Computed values

crystal, space group, system, theory, remark, result
"AlN(10-10), with one F on each top Al and one H on each top N, after adsorbing 4.3 HF per nm²", -, "removal of one surface atom as NH3(g), surface unit cell of 0.93 nm²", HSE06//r²SCAN+rVV10, "not checked against measurements; a rebuilt layer, which a real surface needn't reach; an upper bound", "energy of removal at the most favourable site found, using surface ligands where any are needed 1.51 eV"
the aqueous cleavage of the Si-N bond of Si(NH2)2F-NHSiH3 (a cluster model of silicon nitride) by HO2⁻ (keeping its O-O bond), -, "3 further explicit waters, etchant at 1 mol/L, associative path", ωB97M-V/C-PCM//B3LYP-D4, this method missed its lab check, "G_rel of the reactant complex (RC) at 25 °C, with the infinitely separated reactants set to zero 16.6 kJ/mol; relative Gibbs energy of TS1 (Si-O formation, 25 °C, separated reactants taken as zero) 33.3 kJ/mol; G_rel of the 1st intermediate (adduct, T = 25 °C, referenced to separated reactants) -13.0 kJ/mol; G_rel of intermediate 2 (adduct, 25 °C, reference: reactants at infinite separation) 34.8 kJ/mol; G(TS3, Si-N breaking) − ΣG(isolated reactants) at 25 °C 38.3 kJ/mol; ΔGPC relative to isolated reactants (T = 25 °C) -26.3 kJ/mol"
gas-phase reaction S(NEt2)2 → S(NHEt)(NEt2) + C2H4, -, -, PBE0-D3(BJ), not checked against measurements, single-step barrier height in enthalpy at 298 K 273.5 kJ/mol; molar entropy of activation for one step at 298 K and 1 bar -5 J/(mol K)
third transition state in the aqueous cleavage of the Si-N bond of Si(NH2)3-NH2 (a cluster model of silicon nitride) by HF with acetic acid, -, "3 further explicit waters, etchant at 1 mol/L, its parts already together, associative path; at this point: Si-O forms", ωB97M-V/SMD//B3LYP-D4, -, Si–N(leaving group) Wiberg bond index 0.48; IAO net charge q(Si) of the central atom 1.80 e; partial charge on the leaving nitrogen from intrinsic atomic orbital analysis -0.77 e; WBI of the forming Si–O bond 0.07
gaseous Mo(NtBu), -, name: (tert-butylimido)molybdenum, CCSD(T)//ωB97X-D3(BJ), not checked against measurements, vertical electron detachment energy of the anion 1.02 eV
surface step cyclo[C(CH2CH3)(SiI2)CHCHCHCH]* → cyclo[C(CH2CH3)(SiI)CHCHCHCH]* + I* on the Ru/Si-terminated CsCl-type RuSi(110) surface, -, -, harmonic transition-state theory on r²SCAN+rVV10//rev-vdW-DF2, the same calculation in rev-vdW-DF2 missed its lab check on barriers, log₁₀ of the forward rate constant kf (s⁻¹) at 200 °C 8.2; log₁₀ of the forward rate constant kf (s⁻¹) at 300 °C 8.7; log₁₀ of the forward rate constant kf (s⁻¹) at 400 °C 9.0; base-10 logarithm of the per-site reverse rate constant in s⁻¹ at 300 °C and unit coverages 7.2
Ca + Mo system (two neutral atoms in free space), -, "lowest-energy state found, with respect to the isolated atoms", scalar-relativistic LDA, not checked against measurements, V(r = 1.2 Å) 47.29 eV; V(r = 1.3 Å) 29.71 eV; V(r = 1.4 Å) 18.06 eV; V(r = 1.5 Å) 10.50 eV; V(r = 1.6 Å) 5.737 eV; V(r = 1.8 Å) 1.265 eV
"titanium-doped Hf0.5Zr0.5O2 in the polar Pca2_1 phase, Ti on 6.25% of cation sites", -, "unstressed, one Hf15Zr15Ti2O64 SQS, +P to −P along the lowest unconstrained path located, 32 f.u. switched", r2SCAN, not checked against measurements, energy barrier for polarization reversal 48.6 meV per formula unit
clean Mo(110), -, "reaction Ru(EtCp)(NC4H4) → C11H12NRu* + H* (by C-H scission; Ru(EtCp)(NC4H4) = (ethylcyclopentadienyl)(pyrrolyl)ruthenium), 1.12 nm² surface unit cell", optB88-vdW//r²SCAN+rVV10, r2SCAN+rVV10 missed its lab check on barriers; the adsorbed molecule has a nearly broken bond, Ea from the adsorbed state 0.66 eV
decomposition of surface-bound CH3NH to surface-bound CH3N and hydrogen adatom on Ni(111), -, -, rev-vdW-DF2, this method missed its lab check, reaction barrier measured from the adsorbed reactant 0.60 eV
the reaction CpH* → (Cp)* + H* on Rh(111) precovered with 7.9 CO per nm², -, 1.01 nm² cell, rev-vdW-DF2, -, "d(C–H) at the transition state for the bond being cleaved 1.37 Å; abs(ν_imag) at the TS, rigid slab 387 cm⁻¹; transition-state net Bader charge of the adsorbate 0.24 e; ΔE_ZPE‡ for the forward reaction -0.15 eV"
Ta2N (tantalum heminitride), "P-31m, #162", "vacancy-assisted Li migration, Ta-site species + V_Ta pair, chemical-potential range cut off by elemental precipitation or spontaneous vacancies, stability against other compounds not imposed", r2SCAN, this method missed its lab check; diffusion in real samples may be far faster, "Ea for diffusion, equilibrium cv, Ta-rich 5.93 eV; Ea for diffusion, equilibrium cv, N-rich 4.39 eV"